DFT results

We ran DLPNO-CCSD(T)/CBS//B3LYP-D4 plus ωB97M-V/SMD solvation on the wet-etch step in which NH₃ in water breaks the Si-O bond of the SiO₂ cluster model SiF₃-OSiH₃ (3 further explicit waters, etchant at 1 mol/L, an alternative to the lowest path found, associative path) (remark: this method missed its lab check; rough, as a constrained structure stands in for a saddle) and found that its ΔG‡(25 °C, largest rise from reactants or any earlier minimum) is 74.0 kJ mol⁻¹.

We ran DFT (LDA) on a 4-layer stack of WSe2 in AbA BcB AbA BcB stacking (sites lettered from the bottom, anions in capitals, doped by two symmetric gates, carriers at 300 K, atoms held fixed) (remark: not checked against measurements) and found that its carrier density in layer 1 from the bottom normalized to the total of 0.3×10¹³ electrons/cm² is 0.17, its carrier density in layer 2 from the bottom normalized to the total of 0.3×10¹³ electrons/cm² is 0.29, its carrier density in layer 3 from the bottom normalized to the total of 0.3×10¹³ electrons/cm² is 0.39, its carrier density in layer 4 from the bottom normalized to the total of 0.3×10¹³ electrons/cm² is 0.15, its carrier density in layer 1 from the bottom normalized to the total of 1×10¹³ electrons/cm² is 0.19 and its carrier density in layer 2 from the bottom normalized to the total of 1×10¹³ electrons/cm² is 0.29.